Relaxed structures from a DFT study of interstitial H near the interface of orthorhombic Hf0.5Zr0.5O2(100) on amorphous SiO2

They can include metastable forms and reference structures, such as a clean host or a free molecule. Learned potentials proposed many of the starting structures, and made any amorphous part.

A periodic cell (HHf25O174Si37Zr25, charge -1), relaxed in r2SCAN:
262
Lattice="11.3069 0 0 0.0483 11.343 0 0 0 25.8547" pbc="T T T"
O 9.665 7.981 0.002
O 11.188 10.247 0.014
O 6.72 1.055 0.137
O 2.858 6.013 0.128
O 4.925 7.65 0.225
O 9.296 1.874 0.286
O 0.334 6.777 0.295
O 7.245 8.837 0.254
O 4.859 4.11 0.37
O 2.435 10.927 0.394
Zr 9.101 4.111 0.936
Zr 2.395 1.828 0.966
Hf 1.083 4.979 0.964
Hf 3.541 9.314 1.104
Zr 11.278 8.59 1.187
Hf 5.882 2.768 1.335
Zr 4.618 5.829 1.282
Zr 6.818 10.692 1.276
Hf 10.451 0.586 1.426
Hf 8.207 7.381 1.389
O 8.785 10.718 1.719
O 4.232 1.578 1.773
O 10.906 3.673 1.808
O 6.574 6.174 1.828
O 1.844 8.427 1.876
O 7.663 3.298 2.396
O 1.999 3.379 2.443
O 5.307 10.057 2.407
O 0.921 1.057 2.451
O 9.892 7.902 2.548
O 3.151 5.553 2.621
O 8.872 5.588 2.561
O 6.461 1.002 2.717
O 4.139 7.883 2.655
O 11.016 10.212 2.676
O 0.669 6.105 2.91
O 5.253 4.02 2.968
O 7.466 8.643 2.957
O 2.998 10.684 3.012
O 9.768 1.599 3.082
Zr 4.589 0.488 3.628
Zr 0.234 2.824 3.615
Zr 7.034 5.09 3.634
Zr 2.4 7.303 3.623
Zr 9.251 9.664 3.722
Hf 7.93 1.787 3.996
Hf 3.396 4.053 4.004
Hf 10.277 6.274 4.006
Hf 5.632 8.559 3.962
Hf 1.242 10.847 3.98
O 3.47 1.96 4.441
O 5.79 6.499 4.439
O 10.304 4.212 4.481
O 1.218 8.76 4.486
O 8.062 11.069 4.495
O 0.483 1.245 5.019
O 7.262 3.518 5.01
O 9.541 8.056 5.045
O 5.035 10.303 5.026
O 2.721 5.779 5.101
O 1.651 3.523 5.22
O 8.444 5.791 5.2
O 6.141 1.256 5.292
O 3.914 8.048 5.254
O 10.696 10.338 5.259
O 9.15 1.973 5.712
O 4.655 4.221 5.68
O 0.163 6.487 5.694
O 6.938 8.776 5.654
O 2.457 11.046 5.701
Zr 2.273 1.771 6.295
Zr 9.075 4.039 6.284
Zr 4.54 6.309 6.282
Zr 0.04 8.59 6.282
Zr 6.827 10.857 6.282
Hf 10.346 0.592 6.6
Hf 5.816 2.838 6.633
Hf 8.091 7.385 6.587
Hf 3.622 9.644 6.617
Hf 1.326 5.097 6.658
O 10.92 3.937 7.129
O 6.395 6.196 7.072
O 1.895 8.528 7.12
O 8.657 10.785 7.144
O 4.101 1.689 7.179
O 0.814 1.065 7.592
O 7.586 3.377 7.627
O 9.861 7.899 7.632
O 3.108 5.62 7.683
O 5.38 10.189 7.654
O 8.732 5.646 7.839
O 11.002 10.174 7.831
O 6.496 1.106 7.927
O 1.948 3.354 7.936
O 4.243 7.937 7.856
O 9.751 1.709 8.338
O 0.711 6.242 8.324
O 7.479 8.519 8.294
O 5.188 3.923 8.363
O 3.036 10.769 8.378
Zr 6.904 5.161 8.897
Zr 2.466 7.403 8.888
Zr 9.178 9.683 8.891
Zr 4.737 0.589 8.97
Zr 0.115 2.862 8.971
Hf 10.169 6.35 9.198
Hf 1.188 10.791 9.152
Hf 7.936 1.85 9.293
Hf 3.389 4.018 9.342
Hf 5.676 8.659 9.287
O 5.687 6.582 9.681
O 1.173 8.739 9.658
O 10.299 4.338 9.768
O 8.235 11.193 9.927
O 3.54 1.942 10.016
O 0.604 1.179 10.121
O 7.286 3.6 10.208
O 2.68 5.797 10.246
O 9.55 8.103 10.245
O 5.107 10.402 10.265
O 8.354 5.903 10.449
O 10.681 10.347 10.383
O 3.844 8.161 10.54
O 6.179 1.347 10.578
O 1.59 3.511 10.629
O 7.008 8.889 10.896
O 9.262 2.138 10.972
O 4.659 4.322 10.981
O 11.288 6.533 11.006
O 2.231 10.816 11.125
Zr 2.152 1.531 11.521
Zr 4.444 6.373 11.455
Zr 0.077 8.63 11.459
Zr 8.895 4.177 11.576
Hf 9.998 0.399 11.687
Zr 6.71 10.878 11.705
Hf 1.202 5.252 11.84
Hf 8.194 7.484 11.852
Hf 5.842 2.92 11.999
O 6.328 6.404 12.231
O 1.768 8.206 12.312
Hf 3.309 9.467 12.316
O 10.836 3.99 12.46
O 8.433 11.154 12.581
O 0.235 1.471 12.675
O 7.514 3.41 12.746
O 2.974 5.821 12.823
O 9.855 8.082 12.921
O 3.404 0.976 13.005
O 10.893 10.258 12.998
O 6.018 1.182 13.11
O 8.605 5.719 13.116
O 5.087 10.343 13.117
O 4.549 7.782 13.19
O 1.884 3.284 13.254
Si 0.263 2.911 13.393
O 7.229 8.431 13.428
O 4.532 3.421 13.532
Si 6.063 7.358 13.594
Si 4.734 0.469 13.796
O 0.774 5.84 13.775
Si 10.284 9.175 14.064
O 2.629 9.862 14.174
Si 3.177 3.532 14.35
Si 2.25 6.139 14.319
Si 7.915 5.486 14.596
O 6.484 6.327 14.786
O 11.049 2.868 14.875
O 0.261 8.659 14.879
H 7.653 4.106 14.968
O 2.901 4.908 15.152
O 2.496 7.449 15.221
Si 1.825 8.934 15.2
O 9.169 9.431 15.215
O 4.748 0.671 15.425
O 2.906 2.407 15.49
O 9.001 6.066 15.644
O 0.574 0.524 15.952
Si 11.169 1.947 16.188
Si 4.15 1.876 16.367
O 5.156 3.162 16.542
O 9.633 1.684 16.619
O 1.738 9.625 16.695
Si 9.3 9.184 16.823
Si 9.666 6.186 17.086
Si 0.644 10.734 17.129
O 0.645 2.817 17.296
O 10.961 5.231 17.269
O 9.928 7.761 17.282
O 7.603 3.158 17.37
O 10.419 10.226 17.359
O 7.808 9.344 17.504
Si 6.117 3.622 17.762
O 3.716 1.466 17.885
Si 8.81 2.244 17.884
Si 11.189 3.916 18.199
O 6.174 5.202 18.168
O 8.734 5.64 18.273
O 0.951 0.152 18.522
O 8.184 0.991 18.678
O 9.844 3.16 18.745
Si 7.096 9.025 18.95
O 5.619 2.794 19.063
Si 7.372 5.888 19.061
O 5.48 9.16 19.229
O 7.312 7.472 19.289
Si 4.295 1.91 19.351
O 0.799 4.299 19.446
O 1.351 6.917 19.701
O 0.622 9.415 19.927
Si 0.4 11.004 19.945
Si 8.528 0.131 19.997
O 7.823 10.044 19.985
O 4.733 0.586 20.147
O 10.15 11.286 20.114
O 3.334 2.724 20.396
Si 1.241 5.471 20.428
O 7.478 5.168 20.495
Si 1.558 8.285 20.549
O 3.103 8.778 20.472
Si 4.711 8.854 20.646
O 2.701 5.169 21.018
O 1.077 0.414 21.154
O 8.073 1.004 21.252
O 5.13 4.362 21.264
O 5.229 7.49 21.359
Si 3.61 3.935 21.476
Si 4.732 0.224 21.73
O 0.202 5.578 21.665
O 5.095 9.994 21.736
Si 6.618 4.669 21.76
O 0.98 8.038 22.053
O 7.299 3.326 22.322
O 3.322 0.493 22.41
Si 7.304 1.724 22.436
O 5.809 1.123 22.527
Si 1.741 0.667 22.586
Si 0.427 6.701 22.817
O 6.502 5.816 22.897
Si 5.465 7.064 22.91
O 3.398 3.674 23.065
O 1.404 2.145 23.158
O 4.077 6.723 23.641
O 10.374 6.797 23.674
O 1.277 10.92 23.678
O 8.13 1.395 23.788
O 1.607 6.305 23.822
O 6.159 8.27 23.755
Si 2.513 2.855 24.155
Si 2.819 6.989 24.664
O 3.303 1.727 24.978
O 2.653 8.511 25.172
Si 7.924 1.895 25.286
Si 10.177 6.44 25.263
Si 5.856 8.69 25.268
Si 1.142 11.088 25.265
O 1.863 3.586 25.499
O 10.678 4.797 25.511
O 7.426 3.398 25.618
O 5.188 10.115 25.653
O 0.575 1.212 25.772
O 8.626 5.889 25.796

A periodic cell (HHf25O174Si37Zr25, net moment 1 μB), relaxed in r2SCAN:
262
Lattice="11.3069 0 0 0.0483 11.343 0 0 0 25.8547" pbc="T T T"
O 9.681 7.98 0.004
O 11.181 10.261 0.033
O 6.726 1.056 0.159
O 2.87 5.995 0.165
O 4.939 7.638 0.226
O 9.302 1.871 0.282
O 0.338 6.769 0.316
O 7.259 8.828 0.251
O 4.87 4.102 0.402
O 2.44 10.908 0.372
Zr 9.108 4.111 0.946
Hf 1.088 4.961 0.945
Zr 2.417 1.832 0.954
Hf 3.551 9.288 1.059
Zr 11.292 8.596 1.189
Zr 4.642 5.827 1.297
Zr 6.831 10.681 1.273
Hf 10.462 0.602 1.437
Hf 5.907 2.766 1.36
Hf 8.227 7.388 1.399
O 8.796 10.728 1.738
O 4.249 1.581 1.774
O 10.914 3.673 1.823
O 6.594 6.183 1.853
O 1.859 8.432 1.878
O 7.687 3.309 2.428
O 2.026 3.404 2.439
O 5.316 10.074 2.403
O 0.937 1.08 2.461
O 8.896 5.599 2.581
O 9.91 7.917 2.559
O 6.481 1.012 2.745
O 3.208 5.576 2.669
O 4.159 7.907 2.657
O 11.037 10.226 2.686
O 0.7 6.112 2.933
O 5.287 4.018 3.004
O 7.482 8.666 2.962
O 3.009 10.712 3.026
O 9.784 1.608 3.11
Zr 4.595 0.499 3.622
Zr 0.261 2.845 3.62
Zr 2.422 7.321 3.622
Zr 7.06 5.107 3.652
Zr 9.269 9.689 3.724
Hf 7.947 1.806 4.022
Hf 3.428 4.071 4.025
Hf 10.307 6.292 4.015
Hf 5.648 8.583 3.962
Hf 1.256 10.876 3.984
O 3.492 1.979 4.454
O 10.329 4.231 4.512
O 5.82 6.522 4.464
O 1.24 8.786 4.496
O 8.089 11.092 4.523
O 0.507 1.276 5.035
O 5.065 10.33 5.033
O 7.294 3.55 5.063
O 2.752 5.808 5.13
O 9.571 8.085 5.058
O 1.678 3.55 5.235
O 8.47 5.823 5.22
O 6.181 1.289 5.338
O 3.942 8.077 5.262
O 10.714 10.377 5.275
O 4.684 4.244 5.719
O 0.185 6.513 5.719
O 6.962 8.803 5.673
O 2.475 11.074 5.718
O 9.166 2.007 5.76
Zr 2.308 1.796 6.293
Zr 9.109 4.077 6.304
Zr 4.575 6.342 6.289
Zr 0.077 8.625 6.277
Zr 6.854 10.883 6.294
Hf 10.368 0.628 6.617
Hf 8.124 7.421 6.594
Hf 3.653 9.674 6.618
Hf 5.861 2.873 6.669
Hf 1.367 5.13 6.666
O 6.433 6.223 7.108
O 1.931 8.55 7.129
O 4.14 1.73 7.187
O 10.953 3.966 7.165
O 8.682 10.827 7.173
O 0.828 1.125 7.608
O 9.893 7.95 7.647
O 7.627 3.428 7.727
O 3.15 5.652 7.706
O 5.406 10.231 7.668
O 8.784 5.685 7.848
O 11.039 10.213 7.834
O 1.997 3.389 7.946
O 4.285 7.975 7.867
O 6.531 1.155 7.988
O 0.754 6.261 8.349
O 7.513 8.56 8.329
O 9.767 1.748 8.428
O 5.239 3.949 8.429
O 3.064 10.811 8.38
Zr 6.945 5.219 8.921
Zr 2.51 7.433 8.892
Zr 9.217 9.739 8.896
Zr 4.748 0.641 8.976
Zr 0.178 2.886 8.962
Hf 10.211 6.426 9.188
Hf 1.218 10.828 9.154
Hf 5.702 8.71 9.298
Hf 7.935 1.93 9.361
Hf 3.425 4.046 9.36
O 5.705 6.613 9.695
O 1.205 8.769 9.652
O 10.305 4.36 9.822
O 3.529 1.973 9.995
O 8.28 11.278 9.974
O 0.626 1.215 10.124
O 9.602 8.157 10.243
O 2.73 5.829 10.272
O 5.152 10.466 10.272
O 7.303 3.706 10.423
O 8.406 5.983 10.412
O 10.711 10.385 10.374
O 3.891 8.21 10.544
O 6.188 1.461 10.646
O 1.601 3.551 10.639
O 7.024 8.96 10.949
O 11.312 6.551 11.026
O 4.667 4.304 11.063
O 2.26 10.843 11.127
O 9.17 2.212 11.152
Zr 2.181 1.558 11.528
Zr 9.047 4.288 11.507
Zr 4.472 6.415 11.466
Zr 0.138 8.672 11.458
Hf 10.009 0.422 11.681
Zr 6.751 10.969 11.698
Hf 8.233 7.566 11.846
Hf 1.241 5.277 11.866
Hf 5.91 3.052 12.125
O 6.388 6.431 12.198
O 1.837 8.236 12.296
Hf 3.364 9.517 12.315
O 10.872 4.002 12.526
O 0.276 1.49 12.63
O 8.478 11.124 12.607
O 3.017 5.818 12.854
O 9.889 8.2 12.894
O 3.48 0.993 12.976
O 8.789 5.823 13.005
O 10.989 10.342 12.96
O 5.178 10.395 13.113
O 6.095 1.277 13.16
O 7.46 3.82 13.238
O 4.604 7.782 13.166
O 1.9 3.287 13.281
Si 0.286 2.883 13.428
O 7.308 8.334 13.546
O 4.539 3.426 13.595
Si 6.096 7.303 13.641
Si 4.8 0.512 13.8
O 0.801 5.865 13.79
Si 10.342 9.293 14.031
Si 7.819 5.166 14.154
O 2.708 9.874 14.179
Si 2.281 6.13 14.34
Si 3.166 3.515 14.4
O 6.496 6.028 14.628
O 0.311 8.721 14.829
O 11.046 2.696 14.887
O 9.213 9.615 15.145
O 2.89 4.891 15.195
O 2.549 7.452 15.205
H 5.74 8.326 15.208
Si 1.882 8.936 15.185
O 4.759 0.668 15.428
O 2.855 2.349 15.487
O 8.705 4.979 15.491
O 0.363 0.285 15.979
Si 11.068 1.761 16.204
Si 4.094 1.827 16.382
O 5.049 3.149 16.549
O 9.524 7.351 16.451
O 9.513 1.569 16.601
Si 9.224 8.941 16.635
Si 9.416 5.763 16.73
O 1.798 9.55 16.704
O 10.811 5.004 17.06
Si 0.558 10.49 17.152
O 0.55 2.618 17.326
O 7.495 3.067 17.322
O 7.794 9.138 17.43
O 10.463 9.676 17.404
Si 6.035 3.573 17.76
O 3.666 1.39 17.889
Si 8.697 2.159 17.86
Si 11.087 3.799 18.126
O 8.634 5.564 18.115
O 6.093 5.149 18.16
O 0.871 11.324 18.506
O 8.074 0.925 18.682
O 9.734 3.085 18.708
Si 7.085 8.904 18.902
Si 7.338 5.798 19.014
O 5.563 2.733 19.058
O 5.469 9.049 19.183
O 0.67 4.315 19.343
O 7.318 7.37 19.309
Si 4.252 1.836 19.355
O 1.282 6.891 19.69
O 7.801 9.943 19.912
Si 8.448 0.052 19.984
Si 0.32 10.941 19.978
O 4.71 0.519 20.144
O 0.556 9.363 20.078
O 10.073 11.243 20.096
O 3.295 2.649 20.399
O 7.476 5.045 20.43
Si 1.165 5.426 20.375
O 3.089 8.722 20.413
Si 1.554 8.226 20.576
Si 4.696 8.781 20.61
O 2.633 5.09 20.929
O 0.997 0.432 21.137
O 5.082 4.356 21.205
O 7.974 0.87 21.268
O 5.196 7.426 21.349
Si 3.571 3.898 21.434
Si 4.691 0.146 21.726
Si 6.585 4.603 21.701
O 0.181 5.514 21.663
O 5.078 9.92 21.703
O 1.082 7.929 22.103
O 7.217 3.241 22.272
O 3.263 0.395 22.378
Si 7.235 1.646 22.438
Si 1.693 0.642 22.564
O 5.742 1.043 22.561
O 6.503 5.755 22.84
Si 0.456 6.61 22.833
Si 5.466 7.003 22.895
O 3.382 3.662 23.032
O 1.4 2.125 23.147
O 4.089 6.658 23.653
O 10.402 6.767 23.683
O 6.17 8.204 23.748
O 1.22 10.913 23.673
O 8.092 1.381 23.79
O 1.614 6.188 23.862
Si 2.511 2.841 24.132
Si 2.825 6.928 24.666
O 3.308 1.72 24.963
O 2.657 8.46 25.157
Si 7.923 1.892 25.287
Si 10.188 6.435 25.271
Si 5.876 8.665 25.252
Si 1.133 11.092 25.262
O 1.87 3.576 25.484
O 10.682 4.786 25.519
O 7.432 3.396 25.64
O 5.204 10.092 25.629
O 0.588 1.218 25.785
O 8.638 5.89 25.814

A periodic cell (HHf25O174Si37Zr25, net moment 1 μB), relaxed in r2SCAN:
262
Lattice="11.3069 0 0 0.0483 11.343 0 0 0 25.8547" pbc="T T T"
O 9.68 7.99 -0.002
O 11.186 10.269 0.022
O 6.731 1.064 0.148
O 2.867 6.01 0.153
O 4.933 7.654 0.221
O 7.256 8.838 0.247
O 9.307 1.883 0.286
O 0.338 6.778 0.306
O 4.87 4.112 0.389
O 2.443 10.923 0.37
Zr 9.112 4.119 0.941
Hf 1.088 4.975 0.947
Zr 2.418 1.839 0.951
Hf 3.551 9.306 1.07
Zr 11.295 8.604 1.179
Hf 5.906 2.776 1.348
Zr 4.639 5.837 1.285
Zr 6.834 10.693 1.268
Hf 10.467 0.606 1.431
Hf 8.227 7.395 1.391
O 8.8 10.732 1.728
O 4.252 1.586 1.767
O 10.918 3.681 1.818
O 6.593 6.19 1.84
O 1.859 8.439 1.877
O 7.688 3.313 2.415
O 2.026 3.405 2.439
O 5.323 10.077 2.399
O 0.942 1.081 2.454
O 9.915 7.92 2.549
O 8.895 5.605 2.571
O 6.484 1.017 2.731
O 3.204 5.578 2.654
O 4.16 7.911 2.654
O 11.04 10.229 2.679
O 0.701 6.116 2.922
O 5.286 4.022 2.991
O 7.487 8.665 2.958
O 3.015 10.71 3.014
O 9.791 1.613 3.1
Zr 4.603 0.503 3.616
Zr 0.264 2.846 3.613
Zr 7.058 5.111 3.641
Zr 2.424 7.322 3.617
Zr 9.274 9.689 3.717
Hf 7.951 1.809 4.007
Hf 3.427 4.073 4.014
Hf 10.307 6.295 4.005
Hf 5.653 8.582 3.956
Hf 1.262 10.873 3.977
O 3.492 1.98 4.443
O 10.333 4.234 4.498
O 5.817 6.523 4.452
O 1.246 8.786 4.493
O 8.091 11.094 4.509
O 0.512 1.274 5.027
O 7.296 3.549 5.04
O 9.575 8.084 5.049
O 5.067 10.329 5.024
O 2.751 5.807 5.12
O 1.681 3.549 5.236
O 8.471 5.823 5.208
O 6.179 1.29 5.318
O 3.944 8.075 5.258
O 10.72 10.372 5.265
O 9.173 2.004 5.742
O 4.686 4.247 5.704
O 0.186 6.511 5.709
O 6.969 8.804 5.663
O 2.48 11.072 5.708
Zr 2.31 1.795 6.29
Zr 9.112 4.074 6.286
Zr 4.569 6.339 6.282
Zr 0.078 8.619 6.275
Zr 6.859 10.883 6.279
Hf 10.38 0.625 6.601
Hf 5.858 2.872 6.65
Hf 8.132 7.42 6.583
Hf 3.654 9.669 6.61
Hf 1.363 5.13 6.664
O 6.43 6.231 7.087
O 1.931 8.542 7.126
O 4.142 1.724 7.172
O 10.955 3.965 7.154
O 8.691 10.817 7.156
O 0.841 1.118 7.602
O 9.896 7.944 7.642
O 7.627 3.422 7.681
O 3.143 5.655 7.698
O 5.411 10.219 7.651
O 8.785 5.683 7.831
O 11.054 10.212 7.827
O 4.277 7.973 7.868
O 6.533 1.146 7.958
O 1.993 3.4 7.962
O 0.745 6.268 8.347
O 7.515 8.542 8.325
O 9.78 1.741 8.395
O 5.224 3.956 8.409
O 3.069 10.809 8.372
Zr 6.954 5.227 8.89
Zr 2.5 7.43 8.889
Zr 9.229 9.721 8.879
Zr 4.753 0.621 8.955
Zr 0.159 2.907 8.974
Hf 1.224 10.848 9.146
Hf 10.198 6.384 9.209
Hf 7.959 1.903 9.307
Hf 5.705 8.688 9.288
Hf 3.431 4.037 9.354
O 5.674 6.584 9.692
O 1.243 8.802 9.667
O 10.303 4.351 9.818
O 8.282 11.246 9.938
O 3.539 1.971 9.96
O 0.622 1.222 10.129
O 9.605 8.15 10.245
O 5.162 10.445 10.249
O 7.237 3.675 10.289
O 2.73 5.816 10.278
O 8.369 5.979 10.425
O 10.727 10.383 10.364
O 6.222 1.412 10.616
O 3.885 8.196 10.551
O 1.618 3.546 10.672
O 7.016 8.941 10.947
O 0.038 6.582 11.004
O 9.168 2.182 11.106
O 4.652 4.271 11.135
O 2.335 10.897 11.159
Zr 2.208 1.596 11.517
Zr 4.447 6.4 11.465
Zr 0.137 8.678 11.451
Zr 8.927 4.237 11.585
Hf 10.036 0.43 11.663
Zr 6.767 10.941 11.68
Hf 8.253 7.561 11.849
Hf 1.21 5.285 11.87
Hf 6.069 3.048 11.971
O 6.367 6.411 12.189
O 1.829 8.253 12.314
Hf 3.376 9.498 12.305
O 10.855 4.018 12.521
O 0.297 1.507 12.634
O 8.493 11.124 12.577
O 2.996 5.828 12.894
O 9.895 8.226 12.897
O 3.551 1.29 13.009
O 10.998 10.365 12.957
O 8.748 5.892 13.067
O 5.119 10.515 13.071
O 6.154 1.36 13.154
O 4.605 7.816 13.182
O 1.874 3.342 13.341
Si 0.253 2.901 13.421
O 7.378 3.891 13.393
O 7.275 8.365 13.527
Si 6.095 7.316 13.578
Si 4.832 0.64 13.773
O 0.748 5.939 13.77
O 4.551 3.632 13.872
Si 10.339 9.325 14.03
Si 7.798 5.247 14.223
O 2.699 9.945 14.154
Si 2.215 6.203 14.341
H 5.108 4.183 14.449
Si 3.014 3.576 14.53
O 6.436 6.111 14.665
O 0.306 8.775 14.845
O 11.008 2.723 14.88
O 9.205 9.64 15.145
O 2.539 7.521 15.187
Si 1.881 9.011 15.171
O 2.741 4.965 15.279
O 4.782 0.773 15.41
O 2.814 2.385 15.586
O 8.659 5.074 15.572
O 0.358 0.329 15.97
Si 11.044 1.793 16.2
Si 4.109 1.871 16.416
O 9.544 7.409 16.509
O 9.493 1.591 16.603
O 5.029 3.229 16.589
Si 9.225 8.998 16.65
O 1.811 9.616 16.695
Si 9.425 5.827 16.79
O 10.816 5.045 17.075
Si 0.564 10.542 17.149
O 0.532 2.653 17.314
O 7.486 3.101 17.324
O 10.464 9.744 17.407
O 7.798 9.19 17.451
Si 6.047 3.626 17.796
O 3.716 1.403 17.916
Si 8.687 2.188 17.864
Si 11.081 3.829 18.131
O 6.122 5.199 18.19
O 8.672 5.611 18.19
O 0.83 0.033 18.504
O 8.064 0.957 18.686
O 9.726 3.112 18.708
Si 7.085 8.947 18.918
O 5.583 2.777 19.086
Si 7.359 5.846 19.063
O 5.467 9.078 19.192
O 0.674 4.326 19.348
O 7.332 7.42 19.34
Si 4.284 1.862 19.386
O 1.275 6.909 19.684
O 7.79 9.988 19.934
Si 8.45 0.09 19.99
O 0.564 9.392 20.05
Si 0.324 10.972 19.971
O 10.075 11.273 20.088
O 4.757 0.551 20.171
O 3.308 2.67 20.412
Si 1.163 5.445 20.374
O 3.085 8.73 20.414
O 7.481 5.083 20.473
Si 1.544 8.246 20.566
Si 4.691 8.795 20.614
O 2.632 5.112 20.927
O 1.003 0.45 21.136
O 5.081 4.389 21.217
O 7.988 0.924 21.266
O 5.2 7.44 21.348
Si 3.571 3.926 21.445
Si 4.705 0.16 21.748
Si 6.578 4.628 21.733
O 0.177 5.532 21.659
O 5.063 9.93 21.715
O 1.054 7.957 22.087
O 7.199 3.262 22.302
O 3.271 0.429 22.376
Si 7.245 1.666 22.455
Si 1.699 0.664 22.563
O 5.766 1.034 22.596
Si 0.445 6.634 22.826
O 6.492 5.778 22.871
Si 5.458 7.03 22.9
O 3.379 3.689 23.04
O 1.401 2.145 23.145
O 4.075 6.692 23.647
O 10.391 6.778 23.676
O 6.163 8.234 23.745
O 1.231 10.928 23.667
O 8.12 1.396 23.791
O 1.608 6.22 23.85
Si 2.51 2.858 24.135
Si 2.815 6.955 24.665
O 3.309 1.733 24.958
O 2.645 8.483 25.161
Si 7.933 1.903 25.288
Si 10.186 6.444 25.265
Si 5.871 8.682 25.252
Si 1.138 11.102 25.256
O 1.87 3.587 25.487
O 10.684 4.796 25.514
O 7.436 3.406 25.631
O 5.201 10.109 25.632
O 0.589 1.227 25.777
O 8.638 5.898 25.806
